First-principles data

[DD-PBE0] In-Ga-Zn-O in the amorphous phase, cation composition In:Ga:Zn = 2:3:1 (remark: a learned potential made the glass): high-frequency relative permittivity (ε∞) = 3.55
[DD-PBE0] amorphous In-Ga oxide (In:Ga = 2:1) (remark: a learned potential made the glass): high-frequency relative permittivity (ε∞) = 3.86
[r2SCAN on r2SCAN+rVV10 geometries] clean Ge(100)-p(2×2) surface with asymmetric dimers: ion-clamped dielectric constant in the middle of a thin slab, in the out-of-plane direction = 16.5
[DD-PBE0] In-Ga-Zn-O in the amorphous phase, cation composition In:Ga:Zn = 2:1:3 (remark: a learned potential made the glass): high-frequency relative permittivity (ε∞) = 3.84
[r2SCAN on r2SCAN+rVV10 geometries] dimerized (100) face of Si0.5Ge0.5, each dimer carrying OH on its silicon atom and H on its germanium atom, with the OH groups zigzagging from side to side along the row (remark: one random arrangement of the alloy): ion-clamped dielectric constant in the middle of a thin slab, in the out-of-plane direction = 12.2
[DD-PBE0] amorphous InGaZnO4 of low density (5.53 g/cm³) (remark: a learned potential made the glass): high-frequency relative permittivity (ε∞) = 3.42
[r2SCAN on r2SCAN+rVV10 geometries] hydroxylated wurtzite ZnO(10-10), with 3.0 terminal OH, 3.0 bridging OH and 3.0 H2O per nm²: ion-clamped dielectric constant in the middle of a thin slab, in the out-of-plane direction = 4.3
[r2SCAN on r2SCAN+rVV10 geometries] fluorinated monoclinic ZrO2(-111) surface (18.0 F/nm²) (remark: the surface is metastable, as it has a lower form): ion-clamped dielectric constant in the middle of a thin slab, in the out-of-plane direction = 4.8
[DD-PBE0] a-Sn-Zn-O with an Sn:Zn atomic ratio of 1:1 (remark: a learned potential made the glass; not checked against measurements): high-frequency relative permittivity (ε∞) = 3.80